Q: What does MACE-MPA-0 (machine-learned potential) give for monoclinic BaCaCu₈As₄ in C2/m?
A: The shear modulus (Hill average) is 14.15 GPa, the Young's modulus (Hill average) is 38.94 GPa, the Poisson's ratio (Hill average) is 0.376, the longitudinal speed of sound in a polycrystal is 3.325 km/s, the transverse speed of sound in a polycrystal is 1.481 km/s and the elastic Debye temperature is 189.4 K.

Task: estimate the r2SCAN result for tetragonal LaTaO₄ (lanthanum orthotantalate) in I4₁/amd.
Answer: shear modulus (Hill average) 37.29 GPa, Young's modulus (Hill average) 101.3 GPa, elastic constant C11 209.6 GPa, elastic constant C12 51.90 GPa and elastic constant C13 78.32 GPa

Task: estimate the SevenNet-l3i5 (machine-learned potential) result for Ta3MoCo2Cu2 in P4mm.
Answer: shear modulus (Hill average) 39.21 GPa, Young's modulus (Hill average) 110.2 GPa, elastic constant C11 302.1 GPa, elastic constant C12 107.9 GPa, elastic constant C13 178.0 GPa and elastic constant C33 213.3 GPa

Q: What does PET-OMat-S (machine-learned potential) give for cubic NbRu₂Zn in Fm3̄m?
A: The shear modulus (Hill average) is 64.16 GPa, the Young's modulus (Hill average) is 174.3 GPa, the elastic constant C11 is 256.2 GPa, the elastic constant C12 is 178.7 GPa, the elastic constant C44 is 89.96 GPa and the Poisson's ratio (Hill average) is 0.358.

Task: estimate the PBEsol result for cubic perovskite KYbF₃ in Pm3̄m (remark: 4f levels left out).
Answer: shear modulus (Hill average) 33.42 GPa, Young's modulus (Hill average) 85.94 GPa, elastic constant C11 160.6 GPa, elastic constant C12 20.05 GPa and elastic constant C44 19.27 GPa

Q: What does PET-OMat-S (machine-learned potential) give for monoclinic Sn₇S₂Se₂Te₃ in C2/m?
A: The shear modulus (Hill average) is 20.20 GPa, the Young's modulus (Hill average) is 51.80 GPa, the Poisson's ratio (Hill average) is 0.282, the longitudinal speed of sound in a polycrystal is 3.372 km/s, the transverse speed of sound in a polycrystal is 1.858 km/s and the elastic Debye temperature is 200.4 K.

Task: estimate the HSEsol result for tetragonal CrMnAl₂ in P4/mmm (remark: doubtful).
Answer: shear modulus (Hill average) 46.41 GPa, Young's modulus (Hill average) 115.7 GPa, elastic constant C11 166.3 GPa, elastic constant C12 20.79 GPa, elastic constant C13 71.72 GPa and elastic constant C33 70.63 GPa

Q: What does PET-OMAD-S (machine-learned potential) give for monoclinic Ag₂HfS₂Se in C2/m?
A: The shear modulus (Hill average) is 11.97 GPa, the Young's modulus (Hill average) is 32.26 GPa, the Poisson's ratio (Hill average) is 0.347, the longitudinal speed of sound in a polycrystal is 2.749 km/s, the transverse speed of sound in a polycrystal is 1.331 km/s and the elastic Debye temperature is 158.9 K.

Task: estimate the PBEsol result for hexagonal LaTlSeTe in P6̄m2 (on the lattice of YTlSeTe).
Answer: shear modulus (Hill average) 22.05 GPa, Young's modulus (Hill average) 58.09 GPa, elastic constant C11 69.92 GPa, elastic constant C12 38.62 GPa and elastic constant C13 43.96 GPa

Task: estimate the r2SCAN result for cubic BaB₆ (barium boride) in Pm3̄m.
Answer: shear modulus (Hill average) 138.9 GPa, Young's modulus (Hill average) 318.1 GPa, elastic constant C11 395.2 GPa, elastic constant C12 26.65 GPa, elastic constant C44 114.8 GPa and Poisson's ratio (Hill average) 0.145
Experimentally, BaB6 (Pm-3m) has a Young's modulus of 385.4 GPa (293 K).

Task: estimate the PET-OMAD-S (machine-learned potential) result for tetragonal NbRu₄Al₃ in P4/mmm.
Answer: shear modulus (Hill average) 104.2 GPa, Young's modulus (Hill average) 268.7 GPa, elastic constant C11 358.0 GPa, elastic constant C12 131.0 GPa, elastic constant C13 147.9 GPa and elastic constant C33 349.4 GPa

Task: estimate the PBEsol result for rhombohedral SrSnO₃ (strontium tin oxide) in R3̄.
Answer: shear modulus (Hill average) 47.04 GPa, Young's modulus (Hill average) 124.6 GPa, elastic constant C11 212.6 GPa, elastic constant C12 115.7 GPa and elastic constant C13 71.02 GPa